| Compound | Space group | System | Functional | Remark | net spin moment [μB/atom] |
|---|---|---|---|---|---|
| BaCuCrS3 | P21/m | - | r²SCAN+rVV10 | - | 0.50 |
| W-Cr compound WCr2 | I4/mmm | (001) facet, t_film = 4.4 Å | DFT (PBEsol) | - | 1.67 |
| Nb-Fe compound Nb5Fe | C2/m | - | r²SCAN+rVV10 | - | 0.09 |
| Gd-Pd-Tl compound GdPdTl | P-62m | - | HISS | - | 2.47 |
| TaTi2O6 | P42/mnm | (001) surface, 17.9 Å film | BLYP | - | 0.00 |
| FeAsO4 | Pmn21 | - | HSE06 hybrid DFT | not the ground state | 0.83 |
| NpOSe | P4/nmm | - | r2SCAN meta-GGA | - | 1.00 |
| cesium osmium chloride (Cs2OsCl6) | Fm-3m | (111) facet, t_film = 11.7 Å | AM05 | - | 0.22 |